Ba1 Ge2 Ru2 (space group Fddd, orthorhombic), at 4.5 GPa; r2SCAN; longest distance from Ba to its first shell of neighbours: 3.655 Å; change in volume: -4.082 %
Ba1 O6 Pb1 Sn2 (space group Amm2, orthorhombic), -0.5% biaxial strain in the (001) plane; r2SCAN; longest distance from Ba to its first shell of neighbours: 3.064 Å; strain normal to the (001) plane: 0.431 %